Calculated properties

C on O's site next to C on O's site in monoclinic HfO2 (space group P21/c) (charge 0, on the O site with 4 Hf at 2.14 to 2.25 Å and the O site with 3 Hf at 2.04 to 2.14 Å) was studied in r2SCAN (remark: such values missed their lab check), where its O 1s BE shift vs. defect-free bulk in the initial-state approximation (single atom 3.3 Å from the defect centre, higher-valued of 2 environments at this distance) equals 0.03 eV, its initial-state O 1s BE shift vs. pristine bulk (one atom, 3.5 Å from defect center) equals 0.12 eV and its initial-state O 1s BE shift vs. pristine bulk (one atom, 4.0 Å from defect center) equals 0.17 eV.

The reaction Si-O + NH3 → Si-NH2 + H-O of one molecule with one Si-O bond in SiO2 (amorphous, ordinary density, from bond switching) (one bond chosen for product stability, 1.64 Å long, coordination 4 O at the attacked Si and 2 Si at the leaving O, angle at that O 143°) was studied in r2SCAN+rVV10 (remark: not checked against measurements; the glass is a bond-switching model), where its relative energy ΔE of the reactant complex (free gas + empty glass = 0) equals -0.44 eV.

C-for-S substitution in a freestanding monolayer of GaS was studied in rev-vdW-DF2 (remark: not checked against measurements), where its formation energy when neutral (from graphite and α-S) equals 4.22 eV.

CH3N(CH2)CH2CH(CH3)O(a) → CH3N(CH)CH2CH(CH3)O(a) + H(a) on the Ni(111) facet was studied in r2SCAN+rVV10//rev-vdW-DF2 (remark: not checked against measurements), where its reaction energy relative to isolated adsorbed species, without coadsorbate interactions equals -0.01 eV.

Zn on Si's site in Si2ON2 (space group Cmc21) was studied in HSE06, where its nearest-neighbour distance d_NN of Zn (neighbour: O), charge -1 equals 1.85 Å, its off-center displacement of Zn (charge state -1) equals 0.19 Å, its nearest-neighbour distance d_NN of Zn (neighbour: O), charge -2 equals 1.88 Å and its off-center displacement of Zn (charge state -2) equals 0.10 Å.

Within RPBE//rev-vdW-DF2, the dissociation of adsorbed CCHCHCHC into adsorbed CHCHC and CHC on the Si-terminated Mo3Si(110) surface (remark: not checked against measurements) is found to have a reaction energy relative to isolated adsorbed species, without coadsorbate interactions of 0.22 eV.

Substitutional Se on the As site at the (111) extrinsic stacking fault in gallium arsenide (space group No. 216) (charge state +1, relative to its bulk site on the lower-energy side of the polar fault) was studied in PBEsol on rescaled r2SCAN geometries (VASP) (remark: not checked against measurements; uncertain by about 0.005 eV from the potential step across the fault), where its E_seg (cubic stacking, 1.2 Å from the fault midplane toward the cation face) equals -0.004 eV, its site energy at 2.0 Å from the fault center toward the anion face (hexagonal stacking) equals -0.025 eV and its E_site at d = 4.5 Å from the fault center (cation-face side, hexagonal layer) equals -0.024 eV.

A Si atom (bonded to 4 C at 1.80 to 1.92 Å; 1.8 Å from the defect's centre; 1.3 Å into the 4H-SiC from the interface at the C face (000-1) of 4H-SiC) at a C dangling bond (backed by three Si) (charge -1; 0.7 Å into the 4H-SiC from the interface at the C face (000-1) of 4H-SiC) in a stack of SiO2 on the polar faces of 4H-SiC (model 3) was studied in HSE06 (remark: one small model of the interface), where its q_Si (IAO, ground state) equals 1.05 e.

A Bi dopant on a C site (Bi_C) in 4H-silicon carbide (space group No. 186) (4H, hex. C site, net charge +1, 1E+20 defects/cc, excl. free-carrier scattering) was studied in r2SCAN + T-matrix and Boltzmann transport (remark: this method missed its lab check on dopants that give free carriers; the defect's scattering is probably a little low), where its mean defect-induced phonon scattering rate at 2 THz equals 10 ns⁻¹, its mean defect-induced phonon scattering rate at 3 THz equals 940 ns⁻¹, its mean defect-induced phonon scattering rate at 4 THz equals 150 ns⁻¹, its mean defect-induced phonon scattering rate at 6 THz equals 51 ns⁻¹, its mean defect-induced phonon scattering rate at 8 THz equals 120 ns⁻¹ and its mean defect-induced phonon scattering rate at 12 THz equals 120 ns⁻¹.

Within rev-vdW-DF2, CsCl-type RhZn (remark: not checked against measurements) is found to have a ΔE_f of -0.4 eV/atom.

Within rev-vdW-DF2, an ordered monolayer of the carboxylic acid C5H10O2 (R-COOH → RCOO* + H*, R = butyl, H* on a surface anion) on pristine (101) face of TiO2 in the anatase structure (coverage 3.45 molecules nm⁻², 2 per surface cell) (remark: this kind of calculation missed its lab check; such tilts were far too large) is found to have a mean tilt angle θ of the tails relative to the surface normal of 68.5 degrees.

MoOCl4 adsorbed on a full inhibitor layer of bis(dimethylamino)dimethylsilane (bound by SiMe2(NMe2)2 + H* → SiC4H12N* + C2H7N; 1.8 per nm²), less one molecule per cell, on a-Al2O3 (7.2 OH/nm²) (1.11 nm² periodic slab model) was studied in transition-state theory on rev-vdW-DF2//r2SCAN+rVV10 (remark: not checked against measurements; one patch of a glass that a learned potential made; the slab has a lower form; with estimated vibrations), where its activation energy of non-dissociative desorption at 400 °C (Arrhenius) equals 0.73 eV, its log10 of the molecular desorption rate constant in s⁻¹ at 250 °C equals 10.5, its log10 of the molecular desorption rate constant in s⁻¹ at 400 °C equals 12.1 and its log10 of the molecular desorption rate constant in s⁻¹ at 550 °C equals 13.1.

Within r2SCAN, a Zn atom (bonded to 4 O; 2.61 Å from the defect) at interstitial H (charge -1; as H on metal; nearest metals Zn at 1.7 Å, Zn at 1.7 Å, Zn at 2.6 Å, Zn at 2.8 Å and Zn at 3.3 Å) in glassy InGaZnO4 (remark: such values missed their lab check; a learned potential made the glass; usually not the lowest form at this charge; includes a lasting rearrangement of the glass; the sign means little, as η is near 1) is found to have a ⁶⁷Zn quadrupolar coupling constant C_Q of -10.4 MHz and an EFG tensor asymmetry of 0.92.

Within ωB97M-V//ωB97X-D3(BJ), the gas-phase dissociative ionization e⁻ + MoOCl4 → MoCl4⁺ + O + 2 e⁻ (remark: not checked against measurements) is found to have a thermodynamic threshold (T = 0 K) of 13.31 eV.

HCHO* dissociation to CH2* and O* on the Ru(0001) surface with 1.9 preadsorbed EtCp ligands per nm² (periodic surface cell of 1.59 square nanometres) was studied in harmonic transition-state theory on optB88-vdW//rev-vdW-DF2 (remark: the same calculation in rev-vdW-DF2 missed its lab check on clean surfaces' barriers), where its log10 k_f(200 °C) in s⁻¹ equals 4.2, its log10 k_f(300 °C) in s⁻¹ equals 5.8, its log10 k_f(400 °C) in s⁻¹ equals 6.9 and its log10 of the site-normalized backward rate constant in s⁻¹ at unit coverages, 300 °C equals -3.1.

The H–Au complex (H_i–Au_Si) in diamond cubic silicon (charge 0, spin 1, about Cs symmetry, nucleus: Si with 3 Si at 2.33 to 2.35 Å and 1 Au at 2.36 Å, 2.36 Å from the atom with the most spin) was studied in HSE06 (remark: the ground state is unsure; the isotropic part lacks core polarization), where its eigenvalue of A(²⁹Si) closest to zero equals -6.69 MHz, its ²⁹Si A-tensor principal component of second-largest magnitude equals -6.75 MHz and its largest-magnitude principal value of the ²⁹Si hyperfine tensor equals -24.9 MHz.

Gd on In's site in InAl7N8 (space group Cm) (an ordered alloy) was studied in DD-RSH-CAM, where its zero-phonon energy for electron capture at a centre of charge +1 equals 4.27 eV, its reorganisation energy λ for electron capture by a centre of charge +1 equals 0.81 eV, its mean phonon energy E_ph for capture of an electron by the +1 charge state equals 69 meV, its lower bound to the Huang-Rhys S factor for electron capture at a centre in charge state +1 equals 11.6, its classical ΔE_b for nonradiative electron capture at charge +1 equals 3.71 eV and its PL peak position for radiative electron capture by the +1 charge state equals 3.46 eV.

gaseous ReH3⁺ (cation of: rhenium trihydride) was studied in ωB97M-V//ωB97X-D3(BJ), where its spin degeneracy of the electronic ground state equals 4.

Within r2SCAN+rVV10 on rescaled PBEsol geometries, the (4 3 -1) facet of tungsten (space group No. 229) (unreconstructed (110) vicinal) (remark: not checked against measurements) is found to have a surface energy per unit area of 4.1 J m⁻².

Within rev-vdW-DF2, P on As's site in free-standing monolayer arsenene (buckled honeycomb) (remark: not checked against measurements) is found to have a formation energy when neutral (from black P and solid As) of 0.08 eV and a formation energy when neutral (with As from the monolayer itself and the rest from the elements) of 0.20 eV.

Within HSE06 (partly with r2SCAN force constants) + T-matrix and Boltzmann transport, a Fe dopant on a Ga site (Fe_Ga) in beta-gallium oxide (defect density 1e20 cm⁻³, oct. Ga site, charge state 0, 2S = 5) (remark: the same calculation in r2SCAN missed its lab check; leaves out scattering by the defect's spin or reorientation; the change in the bonds probably reaches beyond the atoms calculated) is found to have an avg. phonon-defect scattering rate (ΔIFC only, f = 1.5 THz) of 0.054 ns⁻¹, an avg. phonon-defect scattering rate (ΔIFC only, f = 2 THz) of 0.19 ns⁻¹, an avg. phonon-defect scattering rate (ΔIFC only, f = 3 THz) of 0.70 ns⁻¹, an avg. phonon-defect scattering rate (ΔIFC only, f = 4 THz) of 4.8 ns⁻¹ and an avg. phonon-defect scattering rate (ΔIFC only, f = 6 THz) of 3.4 ns⁻¹.

Within scalar-relativistic ωB97M-V, an isolated pair of neutral Ca and Tc atoms (lowest electronic state found, relative to the separate atoms) (remark: not checked against measurements) is found to have a two-body interaction energy at 0.25 Å separation of 9058.7 eV, a two-body interaction energy at 0.3 Å separation of 6020.0 eV, a two-body interaction energy at 0.35 Å separation of 4121.0 eV, a two-body interaction energy at 0.4 Å separation of 2855.0 eV, a two-body interaction energy at 0.45 Å separation of 2048.1 eV and a two-body interaction energy at 0.5 Å separation of 1510.4 eV.

Within rev-vdW-DF2, Al(CH3CH(CH3)O)Cl2(ad) → AlCl2(ad) + CH3CH(CH3)O(ad) on γ-TiAl(110) (Al termination) is found to have a TS Al···O distance (bond cleavage) of 2.59 Å, a magnitude of the imaginary frequency at the transition state in the rigid-slab approximation of 208 cm^-1, a net QTAIM charge on the adsorbate in the transition state of -1.61 e and a zero-point energy correction to the forward activation energy of -0.04 eV.

Within optB88-vdW//r2SCAN+rVV10, the reaction ZnEt2 → ZnEt* + Et* (ZnEt2 = diethylzinc) at a full inhibitor layer of (dimethylamino)trimethylsilane (bound by SiMe3(NMe2) → SiC5H14N* + ½ H2; 2.0 per nm²) on clean (110) facet of Mo (1.54 nm² periodic slab model) (remark: not checked against measurements; the inhibitors move aside, over an unknown barrier) is found to have a ΔE_rxn (separated reactants → adsorbed products) of -1.66 eV.

An In atom (bonded to 6 O; 3.20 Å from the defect) at interstitial H (charge -1; as H on metal; nearest metals In at 2.0 Å, In at 2.0 Å, In at 2.7 Å, In at 3.1 Å and In at 3.2 Å) in amorphous indium-zinc oxide (5:1 In:Zn) was studied in r2SCAN (remark: not checked against measurements; a learned potential made the glass; usually not the lowest form at this charge; includes a lasting rearrangement of the glass; without the cell's charged background, about 0.2 eV higher per unit of positive charge; with the core hole its sign may differ), where its In 1s BE shift (initial state only) vs. mean In BE of the defect-free film equals -0.32 eV and its defect-induced initial-state shift in the In 1s binding energy of the same atom equals -0.08 eV.

the F⁻ + CHFI dissociation channel of the weakly bound gas-phase adduct CHF2I⁻ was studied in ωB97M-V//ωB97X-D3(BJ) (remark: not checked against measurements), where its dissociation energy at 0 K equals 2.81 eV.

gaseous Ni(acac)2 (name: bis(acetylacetonato)nickel) was studied in binary-encounter-Bethe (BEB) theory on Hartree-Fock orbitals with an ωB97M-V threshold (remark: not checked against measurements; its ionization threshold is unsure; Hartree-Fock's electronic state may differ from DFT's; a ground state's spin is unsure; spin-contaminated), where its Maxwell-averaged electron ionisation rate coefficient ⟨σv⟩ at T_e = 2 eV equals 7.1e-16 m³/s, its Maxwell-averaged electron ionisation rate coefficient ⟨σv⟩ at T_e = 3 eV equals 5e-15 m³/s, its Maxwell-averaged electron ionisation rate coefficient ⟨σv⟩ at T_e = 5 eV equals 3.1e-14 m³/s and its Maxwell-averaged electron ionisation rate coefficient ⟨σv⟩ at T_e = 10 eV equals 1.7e-13 m³/s.

Within HSE06 on r2SCAN+rVV10 geometries, calcium and silicon co-doped zinc blende AlN, 8.33 at.% Ca and 8.33 at.% Si on the cation sublattice (no applied stress, one SQS realization with cell contents Al40Ca4Si4N48) (remark: this method missed its lab check) is found to have a calculated E_gap (counting any defect levels) of 3.4 eV.

Within B3LYP-D4/C-PCM, the second transition state in the aqueous cleavage of the B-O bond of [B(OH)F2-OSiH3]⁻ (a cluster model of borosilicate glass) by OH⁻ (3 further explicit waters, etchant at 1 mol/L, dissociative path; at this point: B-O forms and H transfer) (remark: continuum solvation is poor at so high a charge) is found to have an interatomic distance r(B-O) for the bond to the departing group of 3.820 Å, a magnitude of the imaginary vibrational frequency of 173 cm^-1, a B-O distance (forming bond) of 2.048 Å and an attack angle relative to the bond to the leaving group of 39 degrees.

Within ωB97M(2)//PBE0-D3(BJ), the gas-phase reaction Hacac → CH3C(O)CHCCH2 + H2O (Hacac: acetylacetone (enol)) (remark: the same calculation in ωB97M-V missed its lab check on main-group barriers) is found to have an enthalpy of activation at 298 K for a single step of 380.7 kJ mol⁻¹.

Within rev-vdW-DF2, the reaction Rh(C2H4)2(acac)* → Rh(C2H4)(acac)* + C2H4* on Rh(211) (acac: acetylacetonate) (remark: this method puts whole depositions too far uphill) is found to have a reaction energy relative to isolated adsorbed species, without coadsorbate interactions of -1.49 eV.

Within CCSD(T)//ωB97X-D3(BJ), the gas-phase dissociation Fe(CO)2 → Fe(CO) + CO (remark: not checked against measurements; some of this molecule's thresholds have a large triples correction; spin-contaminated; a ground state's spin is unsure) is found to have a D_0 of 1.65 eV.